Task: estimate the DFT-r2SCAN result for Au2 Pd9 Zn1 [No. 123].
Answer: states at Fermi level with spin-orbit coupling 1.11 per eV per atom

Q: What does DFT-r2SCAN give for Al9 Pt3 Sr2 [No. 63]?
A: The states at Fermi level with spin-orbit coupling is 0.16 per eV per atom.